Calculated properties

BF2* on Rh(111) by rev-vdW-DF2 (remark: this method missed its lab check) -> formation energy E_f with respect to gaseous HF, BH3 and H2 -3.54 eV
N_O defect in a-In-Ga-O (In/Ga = 1/1), O site with d(O–Ga) = 1.83 Å and d(O–In) = 2.09, 2.10 Å in the defect-free cell, εF at CBM, μ = ½E(N2) and ½E(O2) by HSE06 hybrid DFT (remark: a learned potential made the glass; not checked against measurements, and a related check on crystals missed; one site in one model; includes a lasting rearrangement of the glass) -> formation energy of the defect in the +1 charge state 6.55 eV
ZnF* on Ru(0001) by RPBE//rev-vdW-DF2 (remark: the same calculation in rev-vdW-DF2 missed its lab check) -> formation energy, ΔE_form, using solid Zn, HF gas and H2 gas as references -0.97 eV
interstitial N2 in amorphous InGaZnO_x (In:Ga:Zn = 4:1:1), at a void-edge site hosting molecular N2 at q = 0, neither N coordinated to a metal, EF = EC, N2 gas reference by HSE06 (relaxed in HSE06) (remark: a learned potential made the glass; not checked against measurements; without dispersion; one site in one model) -> formation energy of the defect in the 0 charge state 0.82 eV
CH2CHC adsorbed on Si-terminated TiSi2(111) (Strukturbericht C54) by r2SCAN+rVV10//rev-vdW-DF2 (remark: the same calculation in rev-vdW-DF2 missed its lab check) -> formation energy referenced to gas-phase CH4 and H2 3.76 eV
CCCC(C)O* on Al-terminated θ-CuAl2(001) by optB88-vdW//rev-vdW-DF2 (remark: the same calculation in rev-vdW-DF2 missed its lab check; the surface itself rearranges) -> formation energy E_f with respect to gaseous CH4, H2O and H2 7.60 eV
interstitial H2 in amorphous InGaZnO_x (In:Ga:Zn = 3:2:1), relative to H2 in the gas phase, Fermi level at the CBM, averaged over positions next to voids by HSE06 (relaxed in HSE06) (remark: a learned potential made the glass; not checked against measurements) -> E_f(intact H2, q = 0) 0.29 eV
F_O defect in a-Ga-Zn-O (Ga/Zn = 5/1), at an O site with original bond lengths of 1.80 and 1.83 Å (Ga–O) and 2.03 Å (Zn–O), EF at the CBM, relative to ½F2 and ½O2 by DD-PBE0 (remark: a learned potential made the glass; not checked against measurements; one site in one model; the ion has left its site, so it's more like an interstitial near a neutral vacancy) -> formation energy of the defect in the -1 charge state -0.57 eV